Simulation summary

r²SCAN+rVV10 predicts that rhombohedral Mg2TeSe (R3m) has a net magnetic moment μ of 0.0 Bohr magnetons per atom.